Simulation summary

With rev-vdW-DF2, we obtain for dissociation of adsorbed MoF5 into MoF4* and F* on Si-terminated Mo3Si(110) bearing 3.0 N(CH3)2 per nm² (1.35 nm² surface supercell) (remark: the layer rearranges into a higher form than its reference, and a lower one may exist) a stretched Mo-F bond length in the TS geometry (bond breaking) of 2.77 Å, an imaginary frequency of the transition state (magnitude, rigid slab) of 108 cm⁻¹, a Bader charge on the adsorbate in the transition state (net) of -1.75 e and a zero-point vibrational energy correction to the forward reaction barrier of -0.01 eV.